First-principles data

| compound | space group | theory | E_f [eV/atom] | expt. |
|---|---|---|---|---|
| CdCl2-type NiCl2 | - | r2SCAN+U+rVV10 | -1.0 | formation enthalpy = -305.3 kJ/mol (298 K) |
| Sc2W15Au3 | P4/mmm | DFT-PBE | -0.1 | - |
| MnP-type FeS | - | DFT-r2SCAN | -0.5 | FeS (phase not stated): formation enthalpy = -100.4 kJ/mol (298 K) |
| GaTlCs2F6 | Fm-3m, no. 225 | DFT-PBE | -2.6 | - |
| Ca2NCl | R-3m, no. 166 | DFT-r2SCAN | -1.8 | - |
| CuNaF4 | P21/c, no. 14 | DFT-PBE | -1.9 | - |
| RbAu2Se2 | C2/m | r2SCAN+rVV10 | -0.5 | - |
| Ti2CrKO6 | C2/m, no. 12 | r2SCAN+U | -2.9 | - |
| Li4OI2 | P-6, no. 174 | DFT-PBE | -1.4 | - |
| PaYRa2O6 | I4/m, no. 87 | DFT-HSE06 | -3.4 | - |
| Cs2PbZnF6 | Fm-3m | PBE0 | -2.6 | - |
| Sr3GeO | Pnma | DFT-PBE | -1.4 | - |
| Mo2S2ICl | Imm2, no. 44 | HSE06+D3 | -0.9 | - |
| CoMn2O4 | I41/amd | DFT-PBE | -1.4 | - |
| Ni2SrF6 | R32, no. 155 | DFT-r2SCAN | -2.9 | - |
| Na2Al2O(BO3)2 | P-3 | r2SCAN+rVV10 | -2.7 | - |
| MnRuH2 | R-3m | DFT-r2SCAN | 0.0 | - |
| Hg3Al2Cl8 | P-1 | r2SCAN+D4 | -1.4 | - |
| Ni7O8 | C2/m | r2SCAN+U | -1.1 | - |
| CsTaCl6 | P63mc | DFT-r2SCAN | -1.8 | CsTaCl6 (phase not stated): formation enthalpy = -1410 kJ/mol (single crystal, 298 K) |
| Pt2NiFe3Cr2 | Fmmm, no. 69 | DFT-r2SCAN | -0.2 | - |
| Sc5TlS8 | C2/m, no. 12 | DFT-r2SCAN | -2.0 | - |
| CuZr2Sb3 | P-4m2, no. 115 | DFT-r2SCAN | -0.5 | - |
| AlKTe2 | I-42d, no. 122 | r2SCAN+rVV10 | -0.9 | - |